Calculated properties

Crystal & Space group & System & Functional & Remark & Result \\
\hline
Mg₅Se₂S₂Te & Cm & - & DFT-LDA & doubtful: it includes the strain energy of another functional's geometry & ΔE_mix vs. I4/m Mg₅Se₄Te and I4/m Mg₅S₄Te 4.717 meV/atom \\
Hf₂TiC₂ (010) surface & C2/m & d_slab = 9.2 Å & DFT (PBEsol) & - & E_vac − EF 3.80 eV \\